DFT results

crystal	symmetry	case	method	computed bandgap [eV]	experiment
BaTaNbO6	Cm, No. 8	-	HSE06 hybrid DFT	5.17	-
V2MoAu	P4/mmm, No. 123	on the lattice of Ti2MoAu	TPSS	0.00	-
Ba2Mn2Ni2SbAs3	C2, No. 5	-	DFT (PBEsol)	0.00	-
MoPt2-type CrNi2	-	-	HSE06 hybrid DFT	0.00	-
MoCuPt	I4mm, No. 107	-	OFR2	0.00	-
KRb2Nb3O9	P3m1, No. 156	-	evGW0@r2SCAN	4.25	-
AgPbCl3	Pm, No. 6	-	HSEsol	3.81	-
Ni8LiCu3	P-3m1	-	DFT (PBEsol)	0.00	-
VNbWC3	I4mm, No. 107	+0.5% uniaxial strain along [100]	PBEsol+DMFT	0.00	-
CsKBr2	R-3m, No. 166	at 2 GPa	r2SCAN meta-GGA	5.18	-
Sr3Ti2PbO9	P-3m1, No. 164	-	CAM-B3LYP	6.99	-
In4Ni4Bi3Sb	P-43m	-	HSE06 hybrid DFT	0.00	-
HfZrV2Ge2	I4mm, No. 107	on the lattice of HfZrNb2Ge2	HISS	0.00	-
Hf6CNO	P312, No. 149	-3% uniaxial strain along [1-100]	r2SCAN+SOC	0.00	-
AlBNP	P3m1, No. 156	at 20 GPa	M06-2X	3.97	-
Ga2Sb2TeS3Se2	P1	on the lattice of Ga2Al2TeS3Se2	HISS	0.87	-
WMoS3Se	Cm, No. 8	-	HISS	1.61	-
K2NaLiTe2	P-4m2	-	DFT (PBEsol)	2.22	-
Mg4SiGeO8	F-43m, No. 216	-	PBE0-1/3	7.56	-
yttrium disilicide	C2/m, No. 12	-	HSE06 hybrid DFT	0.00	YSi2 (phase not stated): band gap 0 eV (metallic, no gap)
GaAlNP	P222_1, No. 17	-	r2SCAN+rVV10	0.00	-
In3Al2N3P2	R3m, No. 160	-	HISS	0.00	-
Sr2Pt3Ge	R-3m, No. 166	-	HSE06 hybrid DFT	0.00	-
Au4Sn2Se3STe2	P1, No. 1	-	HSE06 hybrid DFT	0.93	-
SrZnPdGe2	I-4m2, No. 119	-	BLYP	0.00	-
W3P	Pm-3n, No. 223	-	HSE06 hybrid DFT	0.00	W3P (I-4): band gap 0 eV (a metal, no gap)
Ti4TaWAl6	C2/m, No. 12	-	AM05	0.00	-
LiYCl4	C2/m, No. 12	+2% uniaxial strain along [010], other dimensions held	r2SCAN+D3(BJ)	4.20	-
La4PtIn3	Pmm2, No. 25	-	vdW-DF2	0.00	-
ZnGeS3	R-3, No. 148	-	BLYP	0.91	-
α′-Ag3In	Pm-3m	+3.6% shear strain between [110] and [001]	DFT (PBEsol)	0.00	-
MgSc3O	Pm-3m, No. 221	+3% shear strain between [110] and [001]	DFT (PBEsol)	0.00	-